First-principles data

At the r²SCAN+rVV10 level, anatase TiO2:In,V (1 In and 1 V at Ti sites, 16-formula-unit cell) (most stable configuration found, fully relaxed cell, P1 symmetry) (remark: not checked against measurements) shows a mean Ti–X distance (X = bonded atom) of 1.942 Å, an effective coordination number of Ti of 5.8, a mean V–X distance (X = bonded atom) of 1.810 Å, an effective coordination number of V of 4.8, a mean In–X distance (X = bonded atom) of 2.113 Å and an effective coordination number of In of 5.9.

At the r²SCAN+rVV10 level, TiO2:Zn,F (α-PbO2 structure, 1 Zn_Ti and 2 F_O per cell of 16 f.u.) (most stable configuration found, fully relaxed cell, C2 symmetry) (remark: not checked against measurements; the α-PbO2-type cell's phonons weren't tested) shows a mean Ti–X distance (X = bonded atom) of 1.937 Å, an effective coordination number of Ti of 5.5, a mean Zn–X distance (X = bonded atom) of 2.030 Å and an effective coordination number of Zn of 5.5.

According to r²SCAN+rVV10, perovskite BaTiO3 with 6 Ca for Ba and 6 Hf for Ti in 8 formula units (one quasi-random cell, stress-free, space group Cc) (remark: not checked against measurements) has a mean Ti–X distance (X = bonded atom) of 1.936 Å, a shortest Ti–X bond (X = any bonded atom) of 1.815 Å, an effective coordination number of Ti of 5, a maximum atomic displacement of Ti relative to its ideal position of 0.23 Å and a maximum atomic displacement of O relative to its ideal position of 0.64 Å.